A C atom (in C2H5S; bonded to 2 H, C and S) of reacted EtSH (split into C3H8S (with CH3 from the slab, with no bond to the surface) and H (on O)) on low-cristobalite SiO2(101) covered with OCH3 at an areal density of 4.9 nm⁻² (adsorbate coverage of 0.61 per nm²) was studied in r2SCAN ΔSCF on r2SCAN+rVV10 geometries (remark: not checked against measurements; other products may be lower), where its ΔEB(C 1s) vs. C bonded to 2 H, C and S in the free CH3CH2SH molecule equals -1.17 eV, its initial-state part of the C 1s shift (relative to C bonded to 2 H, C and S in gaseous EtSH) equals -0.23 eV and its final-state (screening) part of the C 1s shift (relative to C bonded to 2 H, C and S in gaseous EtSH) equals -0.94 eV.
interstitial oxygen near the interface of amorphous Al2O3 on (-201) β-Ga2O3 (d = 3.1 Å from interface 1 into a-Al2O3, first shell: 2 Al / 1 O (charge +2), 3 Al (charge -2)) was studied in TASK (remark: one site in one model; one charge is only metastable; the glass itself may hold the carrier; its depth differs with its charge; the same calculation in HSE06 missed its lab check), where its ε(+2/+1) above the β-Ga2O3 valence band maximum equals 0.30 eV.